First-principles data

* Pb₂SnTiS₆ (space group Pmm2, orthorhombic): rVV10 N(E) within ~0.2 eV of EF 0.117 states/eV per atom